Computed values

We ran learned potential, on a structure that it relaxed and DFT didn't on YIrSn(11-21) surface (P-62m, No. 189) and found that its carbon adatom adsorption energy E_ad predicted by an ML potential on its own relaxed structure is 2.08 eV.
When PrNi2As2(112) surface (P4/nmm, No. 129) is calculated with learned potential, on a structure that it relaxed and DFT didn't, the carbon adatom adsorption energy E_ad predicted by an ML potential on its own relaxed structure is 2.70 eV, the E_ads(CH3) from MLIP relaxation is 0.57 eV and the MLP-predicted E_ad of C minus that of CH3 on the MLP-relaxed structure is 2.12 eV.
When MgPdAuIn(100) surface (P4/nmm, No. 129) is calculated with learned potential, on a structure that it relaxed and DFT didn't, the carbon adatom adsorption energy E_ad predicted by an ML potential on its own relaxed structure is 3.89 eV, the E_ads(CH3) from MLIP relaxation is 1.12 eV and the MLP-predicted E_ad of C minus that of CH3 on the MLP-relaxed structure is 2.77 eV.
We ran learned potential, on a structure that it relaxed and DFT didn't on LaIrZnAs2(100) surface (P4/nmm, No. 129) and found that its carbon adatom adsorption energy E_ad predicted by an ML potential on its own relaxed structure is 3.15 eV.
We ran learned potential, on a structure that it relaxed and DFT didn't on Pr2NiAs2(10-10) surface (P6_3/mmc, No. 194) and found that its carbon adatom adsorption energy E_ad predicted by an ML potential on its own relaxed structure is 2.50 eV, its E_ads(CH3) from MLIP relaxation is -0.39 eV and its MLP-predicted E_ad of C minus that of CH3 on the MLP-relaxed structure is 2.88 eV.
When LaIr2Ge2(100) surface (P4/nmm, No. 129) is calculated with learned potential, on a structure that it relaxed and DFT didn't, the carbon adatom adsorption energy E_ad predicted by an ML potential on its own relaxed structure is 2.37 eV, the E_ads(CH3) from MLIP relaxation is 0.12 eV and the MLP-predicted E_ad of C minus that of CH3 on the MLP-relaxed structure is 2.25 eV.
We ran learned potential, on a structure that it relaxed and DFT didn't on Pd4PtSnP(112) surface (P4/mmm, No. 123) and found that its carbon adatom adsorption energy E_ad predicted by an ML potential on its own relaxed structure is 3.32 eV, its E_ads(CH3) from MLIP relaxation is 0.47 eV and its MLP-predicted E_ad of C minus that of CH3 on the MLP-relaxed structure is 2.85 eV.
When YPt2(10-12) surface (P6_3/mmc, No. 194) is calculated with PET-MAD, on a structure that it relaxed and DFT didn't, the carbon adatom adsorption energy E_ad predicted by an ML potential on its own relaxed structure is 2.65 eV.
When the (111) surface of TiNiSb (F-43m) is calculated with PET-MAD, on a structure that it relaxed and DFT didn't, the carbon adatom adsorption energy E_ad predicted by an ML potential on its own relaxed structure is 2.28 eV, the E_ads(CO) from MLIP relaxation is -2.41 eV and the MLP-predicted E_ad of C minus that of CO on the MLP-relaxed structure is 4.69 eV.